Calculated properties

Q: What does LDA give for Co3N (P6322) (+0.75% uniaxial strain along [0001])?
A: The electronic density of states near the Fermi level (within about 0.2 eV) is 1.332 states/eV per atom, the degree of spin polarisation around E$_{F}$ is -38.53 % and the maximum local spin moment is 0.769 Bohr magnetons.

Q: What does rVV10 give for Y$_{3}$Si$_{2}$ (R$\bar{3}$m)?
A: The electronic density of states near the Fermi level (within about 0.2 eV) is 1.225 states/eV per atom.

Q: What does PBEsol+D3(BJ) give for BaAuIn$_{3}$ (I4mm) (under biaxial strain of +2% in the (110) plane, other dimensions fixed)?
A: The electronic density of states near the Fermi level (within about 0.2 eV) is 0.424 states/eV per atom.

Task: estimate the HSE06 result for Hf$_{2}$SnC (R3m).
Answer: electronic density of states near the Fermi level (within about 0.2 eV) 0.268 states/eV per atom and average Fermi velocity 8.224 10⁵ m/s